At the PET-MAD-S 1.6 (machine-learned potential) level, the (010) surface of ZrRhGe [Pnma] (6.0 Å film) (remark: doubtful: the cells may differ in a second way, such as a distortion that only some of them made, so their differences needn't come from the stated change) shows a surface energy per unit area of 2.13 J m⁻².

According to HSE06+BSE, LiBS₂ (lithium metathioborate) [I4̄2d, tetragonal] has a refractive index n at 589 nm with electron-hole interaction of 2.477.

According to PBEsol, a (001)-oriented ordered Rb₀.₈K₀.₂F surface [I4/m, tetragonal] (d_slab = 11.1 Å) has an E_vac − E_VBM of 5.81 eV.

According to MACE-MPA-0 (machine-learned potential), B2 VTc has a formation enthalpy of -0.36 eV atom⁻¹.